Computed values

PtNi3Ca8 (Pm) (uniaxially strained by -2.4% along [001]) was studied in r2SCAN meta-GGA, where its density of states N(E) averaged over approximately E_F ± 0.4 eV equals 0.699 states/eV per atom, its E_strain equals 2.218 meV/atom and its uniaxial stress (tension positive) equals -0.989 GPa.
Within DD-RSH-CAM, orthorhombic perovskite barium titanate is found to have a calculated band gap E_g of 5.04 eV. Measurements on BaTiO3 (P4mm) find a band gap of 3.4 eV (bulk).
Within SevenNet-l3i5 (machine-learned potential), Ru4Ba2As3P (Amm2) is found to have a formation energy from the elements of -0.78 eV atom⁻¹.
Within DFT-LDA, TiHf4C5 (R-3m) is found to have a calculated band gap E_g of 0.00 eV.